intermetallic NbVRu3Sn2 (space group R3m, #160) was studied in TPSS (remark: doubtful: it includes the strain energy of another functional's geometry), where its formation energy from the elements equals -0.27 eV per atom.

Ba3Tl2P4 (space group C2/c) was studied in SevenNet-0 (machine-learned potential), where its formation energy from the elements equals -0.63 eV per atom.

Ba2CdB2O6 (space group R-3m, #166) was studied in r2SCAN+rVV10 (remark: doubtful: it includes the strain energy of another functional's geometry), where its formation energy from the elements equals -2.77 eV per atom.

NbWCN (space group P3m1, #156) was studied in PET-MAD-S 1.6 (machine-learned potential), where its formation energy from the elements equals -0.43 eV per atom.

Within r2SCAN, manganese cobalt indium nitride (MnCo2InN) (space group P4/mmm, #123) (remark: doubtful) is found to have a formation energy from the elements of -0.14 eV per atom.

Within r2SCAN, intermetallic Zr2FeNi9 (space group P4/mmm, #123) is found to have a formation energy from the elements of -0.29 eV per atom.

intermetallic WRhPtPd (space group P4mm, #99) was studied in r2SCAN+rVV10 (remark: doubtful: it includes the strain energy of another functional's geometry), where its formation energy from the elements equals -0.20 eV per atom.

Within BEEF-vdW, ordered AlTe0.5Se0.5 (space group P3m1, #156) is found to have a formation energy from the elements of -0.52 eV per atom.

Within HSE06, intermetallic Ta4Pt5 (space group I4/mmm, #139) (remark: doubtful: it includes the strain energy of another functional's geometry) is found to have a formation energy from the elements of -0.61 eV per atom.

bismuth chromium fluoride (BiCrF6) (space group R-3, #148) was studied in HSE06, where its formation energy from the elements equals -2.75 eV per atom.

intermetallic TaCo (space group P4/nmm, #129) was studied in PET-OMat-S (machine-learned potential), where its formation energy from the elements equals -0.12 eV per atom.

Within PBEsol, CsMnVF6 (space group P-31m) is found to have a formation energy from the elements of -2.64 eV per atom.

Within SevenNet-l3i5 (machine-learned potential), ZrSiS4 (space group I41/a, #88) is found to have a formation energy from the elements of -0.88 eV per atom.

niobium chromium osmium boride (Nb4CrOsB4) (space group P4/m, #83) was studied in r2SCAN (remark: doubtful: it includes the strain energy of another functional's geometry), where its formation energy from the elements equals -0.66 eV per atom.

Within PBEsol, Cd2ZnS2Se (space group Imm2) is found to have a formation energy from the elements of -0.65 eV per atom.

Within PBEsol, Sc3VRu4 (space group R-3m) is found to have a formation energy from the elements of -0.48 eV per atom.